Computed values

Q: What does PBEsol on HSE06 geometries give for platinum at an interstitial site (Pt_i) in alpha-aluminum oxide in #167 (charge +1, spin 1/2, about C1 symmetry, nucleus: O with 4 Al at 1.91 to 2.06 Å and 1 Pt at 2.23 Å, 2.23 Å from the atom with the most spin)?
A: The Fermi contact hyperfine coupling a_iso of ¹⁷O is -62.6 MHz, the anisotropic ¹⁷O hyperfine coupling constant b (A∥ = a + 2b) is -14.6 MHz, the ¹⁷O CQ is 2.35 MHz and the ∫(ρ↑ − ρ↓) dV over the atom's Voronoi cell is 0.093 electrons.

Q: What does PBEsol on HSE06 geometries give for the hydrogen–fluorine complex (H_i–F_O) in polar orthorhombic hafnia in #29 (charge -1, spin 1/2, on the O site with 3 Hf at a mean 2.10 Å, about C1 symmetry, nucleus: O with 3 Hf at 2.04 to 2.14 Å and 1 H at 2.31 Å, 2.14 Å from the atom with the most spin) (remark: this charge is never the stable one; the electron may be partly the host's own)?
A: The Fermi contact hyperfine coupling a_iso of ¹⁷O is -14.0 MHz, the anisotropic ¹⁷O hyperfine coupling constant b (A∥ = a + 2b) is -4.90 MHz, the ¹⁷O CQ is 1.53 MHz and the ∫(ρ↑ − ρ↓) dV over the atom's Voronoi cell is 0.067 electrons.